Computed values

[SCAN] AuGa2Zr in P4/mmm, #123: density of states within about 0.2 eV of the Fermi level = 0.324 states/eV per atom, mean Fermi velocity = 7.182 10⁵ m/s
[vdW-DF] CuGa2LiSe4 in I-4, #82: elastic constant C13 = 30.58 GPa, elastic constant C33 = 53.57 GPa, elastic constant C44 = 25.19 GPa, Poisson's ratio (Hill average) = 0.292, longitudinal speed of sound in a polycrystal = 3.772 km/s, transverse speed of sound in a polycrystal = 2.045 km/s